Simulation summary

cluster of 2 Ti atoms on the bare TiN(100) surface, most stable horizontal arrangement
functional: r2SCAN+rVV10
shortest Ti-Ti distance within the cluster: 2.43 Å
shortest distance to a surface N atom: 1.92 Å
net Bader charge on the cluster: 0.75 e
net Hirshfeld spin moment on the cluster: 2.0 μB
adhesion energy against the free cluster frozen in this shape (positive if bound): 5.28 eV

Cu (Fm-3m, cubic), Sc on Cu's site at the 1/2⟨110⟩ edge dislocation, dislocation with b = 1/2⟨110⟩ lying along ⟨112⟩ in the (111) slip plane, defect–image distance 8.7 Å along the line
functional: r2SCAN on PBEsol geometries
remark: this method missed its lab check
binding energy to the dislocation (positive if they attract): 0.51 eV

isolated HfO2(111) slab of 5 cation planes built from the cubic P-43m phase, 2 H2O adsorbed on each surface per 44 Å² cell
functional: LDA on r2SCAN+rVV10 geometries
remark: not checked against measurements; the film left that phase as it relaxed, and what it became depends on the search; sensitive to the arrangement of H
magnitude of the difference between its faces' vacuum levels: 1.02 eV

amorphous Al2O3 surface with an OH density of 7.2 nm⁻², reaction [C2H5O]* + Hf(NMe2)4 → NMe2* + [C2H5O]Hf(NMe2)3 (Hf(NMe2)4 = tetrakis(dimethylamido)hafnium) at a full inhibitor layer of ethanol (bound by EtOH + OH* → C2H5O* + H2O; 5.4 per nm²), supercell area of 1.11 nm²
functional: ωB97M-V//r2SCAN+rVV10
remark: not checked against measurements; in the adsorbed product the ligand only bridges to the surface; one patch of a glass that a learned potential made; the slab has a lower form
reaction energy (from the separated reactants to the adsorbed products): -0.38 eV

gaseous MnCl(CO)2, name: dicarbonylchloromanganese
functional: ωB97M-V//ωB97X-D3(BJ)
remark: a ground state's spin is unsure; spin-contaminated
C 2p share of the extra electron's orbital in the relaxed anion: 42 %
Mn 3d share of the extra electron's orbital in the relaxed anion: 28 %
O 2p share of the extra electron's orbital in the relaxed anion: 24 %
share of the extra electron's orbital in the relaxed anion that lies outside the free atoms' occupied shells: 7 %
root-mean-square radius of the extra electron's orbital in the relaxed anion: 1.8 Å

copper cluster (n = 2) on a monolayer MoSe2 support, most stable structure located, not reacted with the substrate
functional: DFT-PBEsol
remark: the same calculation in r2SCAN+rVV10 missed its lab check
binding energy per atom against isolated adatoms (positive if bound): 0.37 eV
energy to detach one atom as an isolated adatom: 0.73 eV
energy per atom relative to the bulk metal: 2.08 eV
binding energy per atom against free atoms (positive if bound): 1.99 eV

gaseous Rh(PF3)2⁺, singlet, cation of: bis(trifluorophosphine)rhodium
functional: ωB97X-D3(BJ)
Hirshfeld charge on the Rh atom: 0.37 e
Hirshfeld charge on each trifluorophosphine ligand: 0.31 e

bare molybdenum(110), reaction [C4H7O]* + Mo(CO)6 → [C4H7O]Mo(CO)5* + CO at a full inhibitor layer of butanal (bound by butanal → C4H7O* + ½ H2; 5.9 per nm²), at a gas pressure of 10 Pa, in a 1.54 nm² simulation cell
functional: transition-state theory on r2SCAN+rVV10
remark: not checked against measurements; from a constrained structure, not a true saddle; with estimated vibrations
Arrhenius activation energy of the reaction from the adsorbed state (250 °C): 4.09 eV
log10 of the prefactor of the reaction from the adsorbed state in s⁻¹ (250 °C): 9.0
log10 of the rate constant of the reaction from the adsorbed state in s⁻¹ (250 °C): -30.5
log10 of the reaction probability per collision (250 °C): -43.1

a single Cu adatom on W(110), with half a layer of O in threefold hollows (2×1)
functional: rev-vdW-DF2
remark: the same calculation in r2SCAN+rVV10 missed its lab check on barriers
hopping diffusion barrier in the easiest direction: 0.337 eV
hopping diffusion barrier in the second easiest direction: 1.628 eV

wurtzite AlN with 16.7% Ca and 16.7% Zr on the cation sublattice, film orientation (0001), 0% biaxial strain, Al32Ca8Zr8N48 simulation cell, one quasi-random structure
functional: r2SCAN+rVV10
mean Born effective charge of N (perpendicular to c): -2.75 e
mean Born effective charge of N (along c): -2.87 e

Mo2CoB2 (Immm, orthorhombic)
functional: DFT-PBEsol
remark: not checked against measurements
electron-phonon coupling constant λ: 0.312
transport electron-phonon coupling constant λ_tr (along a): 0.337
transport electron-phonon coupling constant λ_tr (along b): 0.356
transport electron-phonon coupling constant λ_tr (along c): 0.345
logarithmic average phonon energy ω_log: 32.0 meV

amorphous TiO2 with 4.1 OH per nm², reaction MoCl5 → MoCl4* + Cl* at a full inhibitor layer of 3-hexyne (bound by hexyne + H* → C6H11*; 2.7 per nm²), 1.46 nm² cell, gas at 10 Pa
functional: transition-state theory on optB88-vdW//r2SCAN+rVV10
remark: not checked against measurements; from a constrained structure, not a true saddle; one patch of a glass that a learned potential made; the product can fall back, so it assumes a further step that takes 1 s; with estimated vibrations
log10 of the net rate per site in s⁻¹, ignoring competing reactions (250 °C): -6.9
log10 of the net rate per site in s⁻¹, ignoring competing reactions (400 °C): -8.5
log10 of the net rate per site in s⁻¹, ignoring competing reactions (550 °C): -9.5

gas-phase dissociative electron attachment e⁻ + SiCl2(OEt) → SiCl2⁻ + OEt
functional: ωB97M-V//ωB97X-D3(BJ)
remark: not checked against measurements; a structure keeps a stray imaginary mode
thermochemical threshold energy at 0 K: 1.76 eV

amorphous InGaZnO4 (cooled at 270 K/ps), Ga atom (bonded to 4 O at 1.79 to 1.90 Å), defect-free, quenched sample 8
functional: DFT (r2SCAN)
remark: such values missed their lab check; a learned potential made the glass; the sign means little, as η is near 1
quadrupole coupling C_Q of ⁷¹Ga: 14.7 MHz
field-gradient asymmetry η: 0.97

c-Si, nearest-neighbor N_{Si}–Zn_{Si} pair, lowest-energy configuration for each charge state
functional: hybrid DFT (HSE06)
transition level above valence band (0/-1): 0.26 eV
pressure coefficient of the transition level's height above the valence band (0/-1): 15 meV/GPa
pressure coefficient of the transition level's depth below the conduction band (0/-1): -33 meV/GPa

CsCl-type LaTl (Pm-3m, cubic), r2SCAN-relaxed structure
functional: r2SCAN + Boltzmann transport with a constant mean free path
remark: this method missed its lab check; the mean Hall coefficient's sign depends on the scattering that is assumed; the bands' parts of the mean Hall coefficient nearly cancel, so unequal scattering could change even its sign
ordinary weak-field Hall coefficient at 295 K (negative if electron-like): 0.501 ×10⁻¹⁰ m³/C

amorphous indium zinc oxide with an atomic In:Zn ratio of 2:1, O atom (bonded to 3 In and 1 Zn; to 2 In and 1 Zn without the defect; 3.38 Å from the defect) at interstitial H (charge +1; as a hydroxyl; nearest metals In at 2.6 Å, Zn at 2.6 Å, In at 2.7 Å, In at 3.1 Å and In at 3.2 Å)
functional: LAK on r2SCAN geometries
remark: such values missed their lab check; a learned potential made the glass; includes a lasting rearrangement of the glass
quadrupole coupling C_Q of ¹⁷O: -3.00 MHz

amorphous indium gallium oxide with an atomic In:Ga ratio of 1:2, O atom (bonded to 3 Ga at 1.84 to 1.96 Å) (the higher in coupling of 2 such), pristine structure from quench run 2
functional: HSE06 on r2SCAN geometries
remark: such values missed their lab check; a learned potential made the glass
quadrupole coupling C_Q of ¹⁷O: 6.58 MHz

amorphous Si3N4 with 4.3 NH2 and 4.3 NH per nm², reaction RuCpEt(CO)2 → RuC9H10O2* (in which the surface's Si-N bond parts; RuCpEt(CO)2 = dicarbonyl(cyclopentadienyl)(ethyl)ruthenium) at a full inhibitor layer of acetylacetone (enol) (bound by Hacac + NH2* → C5H7O2* + NH3; 3.4 per nm²), less one molecule per cell,, 1.16 nm² cell, gas at 10 Pa
functional: transition-state theory on optB88-vdW//r2SCAN+rVV10
remark: not checked against measurements; its edge-sharing tetrahedra may be unusually reactive; one patch of a glass that a learned potential made; the product can fall back, so it assumes a further step that takes 1 s; the slab has a lower form; with estimated vibrations
log10 of the net rate per site in s⁻¹, ignoring competing reactions (150 °C): -23.0
log10 of the net rate per site in s⁻¹, ignoring competing reactions (250 °C): -21.5
log10 of the net rate per site in s⁻¹, ignoring competing reactions (350 °C): -20.6

2H-MoS2 (P63/mmc, hexagonal), Mn_{Mo}, each chemical potential set to the energy per atom of the pure element
functional: r2SCAN+rVV10 with HSE06 band edges
remark: not checked against measurements
formation energy with Fermi level in mid gap: 2.12 eV
most stable charge with Fermi level in mid gap: 0.00 e

gaseous In(OMe)3, name: trimethoxoindium
functional: binary-encounter-Bethe (BEB) theory on Hartree-Fock orbitals with an ωB97M-V threshold
remark: not checked against measurements
electron-impact ionization rate coefficient (Maxwellian electrons, kT = 2 eV): 4e-16 m³/s
electron-impact ionization rate coefficient (Maxwellian electrons, kT = 3 eV): 3.1e-15 m³/s
electron-impact ionization rate coefficient (Maxwellian electrons, kT = 5 eV): 2e-14 m³/s
electron-impact ionization rate coefficient (Maxwellian electrons, kT = 10 eV): 1.1e-13 m³/s

HfF4 adsorbed on hydroxylated monoclinic ZrO2(-111), with 4.5 bridging OH per nm², coverage 0.75 per nm², intact
functional: ωB97M-V//r2SCAN+rVV10
remark: not checked against measurements; a bond of the surface opens
adsorption energy (negative if bound): -3.87 eV

otherwise clean Si(001)-2×1, reaction SiH2Cl* → SiH2* + Cl* (decomposition of an adsorbed fragment; the group's Cl moves to a surface Si atom that is three or more bonds from its site, and its Si atom bonds to a surface Si atom that is two bonds from its site) at the two atoms of one dimer (Si-SiH2Cl and Ge-Cl), 2.36 nm² cell
functional: rev-vdW-DF2//r2SCAN+rVV10
remark: not checked against measurements
reaction energy (to the product, at the best site found): -0.70 eV

surface decomposition of SiH3I* to SiH3* + I* on the Si termination of Mo3Si(110)
functional: r2SCAN+rVV10//rev-vdW-DF2
remark: not checked against measurements
reaction energy (each species adsorbed separately): -0.24 eV